Q: What does HSE06 on r²SCAN geometries give for an O atom (bonded to 2 In, 1 Ga and 1 Zn; 2.61 Å from the defect) at interstitial H (charge -1; as a hydroxyl; nearest metals In at 2.5 Å, In at 2.7 Å, Ga at 2.9 Å, In at 3.0 Å and Ga at 3.0 Å) in amorphous InGaZnO4 of low density (5.53 g/cm³) (remark: such values missed their lab check; a learned potential made the glass; it may ionize in a larger cell; metals trap two of the electrons, and in HSE06 such forms are almost never as stable as charge +1; the sign means little, as η is near 1)?
A: The ¹⁷O QCC (C_Q) is -2.06 MHz.

Q: What does LAK on r²SCAN geometries give for an O atom (bonded to 2 In and 2 Ga at 1.99 to 2.21 Å) in amorphous indium gallium zinc oxide with an atomic ratio of In:Ga:Zn = 2:1:1 (pristine structure from quench run 4) (remark: such values missed their lab check; a learned potential made the glass)?
A: The ¹⁷O QCC (C_Q) is -1.36 MHz.

Task: estimate the r2SCAN meta-GGA result for an O atom (bonded to 2 Ga and 1 Zn; 2.66 Å from the defect) at interstitial H (charge +1; as a hydroxyl; nearest metals Ga at 2.3 Å, Zn at 2.3 Å, Ga at 2.4 Å, Ga at 2.6 Å and Zn at 2.8 Å) in a-Ga-Zn-O (cation ratio Ga:Zn = 1:1) (remark: such values missed their lab check; a learned potential made the glass).
Answer: ¹⁷O QCC (C_Q) 5.86 MHz and asymmetry parameter η of the electric field gradient tensor 0.27

Q: What does HSE06 on r²SCAN geometries give for an O atom (neighbours Ga at 1.82 Å (which has 3 O), Zn at 1.93 Å (4 O), In at 2.08 Å (5 O); 2.62 Å from the defect) at an O vacancy holding one H (charge +1; as H on metal; the missing O was bonded to 1 In and 2 Ga; nearest metals Ga at 1.8 Å, In at 1.9 Å, Ga at 2.2 Å, Ga at 3.6 Å and Ga at 3.7 Å) in amorphous indium gallium zinc oxide with an atomic ratio of In:Ga:Zn = 1:2:1 (remark: such values missed their lab check; a learned potential made the glass; includes a lasting rearrangement of the glass)?
A: The ¹⁷O QCC (C_Q) is 6.21 MHz and the asymmetry parameter η of the electric field gradient tensor is 0.78.

Q: What does HSE06 on r²SCAN geometries give for an O atom (bonded to 2 In and 1 Ga; 3.80 Å from the defect) at an O vacancy holding one H (charge +1; as H on metal; the missing O was bonded to 2 In, 1 Ga and 1 Zn; nearest metals Ga at 1.8 Å, In at 2.1 Å, Zn at 2.5 Å, In at 2.5 Å and In at 3.6 Å) in amorphous indium gallium zinc oxide with an atomic ratio of In:Ga:Zn = 2:3:1 (remark: such values missed their lab check; a learned potential made the glass)?
A: The ¹⁷O QCC (C_Q) is 5.42 MHz.

Task: estimate the r2SCAN meta-GGA result for an O atom (bonded to 2 In and 1 Ga; 2.62 Å from the defect) at interstitial H (charge +1; as a hydroxyl; nearest metals Ga at 2.3 Å, Zn at 2.5 Å, Zn at 2.9 Å, In at 3.0 Å and In at 3.1 Å) in amorphous indium gallium zinc oxide with an atomic ratio of In:Ga:Zn = 2:2:1 (remark: such values missed their lab check; a learned potential made the glass).
Answer: ¹⁷O QCC (C_Q) -3.59 MHz and asymmetry parameter η of the electric field gradient tensor 0.66

Q: What does r2SCAN meta-GGA give for an O atom (bonded to 3 Zn; 3.45 Å from the defect) at an O vacancy holding two H (charge +2; as one H on metal and a hydroxyl; the missing O was bonded to 4 Zn; nearest metals Zn at 2.1 Å, Zn at 2.2 Å, Zn at 2.3 Å, Zn at 2.8 Å and Zn at 3.7 Å) in a-Ga-Zn-O (cation ratio Ga:Zn = 1:5) (remark: such values missed their lab check; a learned potential made the glass)?
A: The ¹⁷O QCC (C_Q) is 3.17 MHz and the asymmetry parameter η of the electric field gradient tensor is 0.27.

Q: What does HSE06 on r²SCAN geometries give for an O atom (bonded to 3 Ga at 1.87 to 1.95 Å) (the highest in coupling of 3 such) in non-crystalline Ga<sub>2</sub>O<sub>3</sub> (pristine structure from quench run 1) (remark: such values missed their lab check; a learned potential made the glass)?
A: The ¹⁷O QCC (C_Q) is 6.74 MHz.

Q: What does LAK on r²SCAN geometries give for an O atom (bonded to 3 In and 1 Zn; 3.45 Å from the defect) at interstitial H (charge -1; as a hydroxyl; nearest metals Zn at 2.5 Å, Zn at 2.6 Å, In at 2.6 Å, In at 2.6 Å and In at 2.8 Å) in a-In-Zn-O (cation ratio In:Zn = 2:1) (remark: such values missed their lab check; a learned potential made the glass; it may ionize in a larger cell; metals trap two of the electrons, and in HSE06 such forms are almost never as stable as charge +1; includes a lasting rearrangement of the glass)?
A: The ¹⁷O QCC (C_Q) is 2.33 MHz.

Q: What does LAK on r²SCAN geometries give for an O atom (bonded to 1 In, 2 Ga and 1 Zn at 1.86 to 2.39 Å) in amorphous indium gallium zinc oxide with an atomic ratio of In:Ga:Zn = 1:1:2 (pristine structure from quench run 1) (remark: such values missed their lab check; a learned potential made the glass)?
A: The ¹⁷O QCC (C_Q) is -2.51 MHz.

Q: What does LAK on r²SCAN geometries give for an O atom (bonded to 1 In and 3 Zn at 1.93 to 2.11 Å) in amorphous In-Ga-Zn oxide (In:Ga:Zn = 5:1:6) (defect-free, quenched sample 3) (remark: such values missed their lab check; a learned potential made the glass)?
A: The ¹⁷O QCC (C_Q) is -0.80 MHz.

Q: What does HSE06 on r²SCAN geometries give for an O atom (bonded to 3 In at 2.09 to 2.24 Å) in amorphous indium gallium zinc oxide with an atomic ratio of In:Ga:Zn = 2:1:2 (pristine structure from quench run 3) (remark: such values missed their lab check; a learned potential made the glass; the sign means little, as η is near 1)?
A: The ¹⁷O QCC (C_Q) is 4.20 MHz.

Task: estimate the HSE06 on r²SCAN geometries result for an O atom (bonded to 4 In at 2.08 to 2.60 Å) in a-In-Ga-O (cation ratio In:Ga = 3:1) (pristine structure from quench run 3) (remark: such values missed their lab check; a learned potential made the glass).
Answer: ¹⁷O QCC (C_Q) 3.00 MHz

Task: estimate the LAK on r²SCAN geometries result for an O atom (bonded to 2 In, 1 Ga and 1 Zn; 2.78 Å from the defect) at an O vacancy holding one H (charge -1; as H on metal; the missing O was bonded to 2 In and 2 Ga; nearest metals Ga at 1.8 Å, Ga at 2.2 Å, In at 2.3 Å, In at 2.3 Å and Ga at 3.4 Å) in amorphous indium gallium zinc oxide with an atomic ratio of In:Ga:Zn = 4:1:1 (remark: such values missed their lab check; a learned potential made the glass; the structure isn't a minimum in HSE06; it may ionize in a larger cell; metals trap two of the electrons, and in HSE06 such forms are almost never as stable as charge +1).
Answer: ¹⁷O QCC (C_Q) -1.75 MHz

Q: What does HSE06 on r²SCAN geometries give for an O atom (bonded to 4 In; 4.00 Å from the defect) at interstitial H (charge -1; as H on metal; nearest metals In at 2.0 Å, In at 2.0 Å, In at 2.5 Å, In at 3.0 Å and Zn at 3.1 Å) in amorphous In-Ga-Zn oxide (In:Ga:Zn = 10:1:1) (remark: such values missed their lab check; a learned potential made the glass; usually not the lowest form at this charge)?
A: The ¹⁷O QCC (C_Q) is 4.21 MHz.

Task: estimate the HSE06 on r²SCAN geometries result for an O atom (bonded to 2 In and 2 Zn at 2.01 to 2.27 Å) in amorphous In-Zn oxide (In:Zn = 1:5) (defect-free, quenched sample 1) (remark: such values missed their lab check; a learned potential made the glass).
Answer: ¹⁷O QCC (C_Q) -3.07 MHz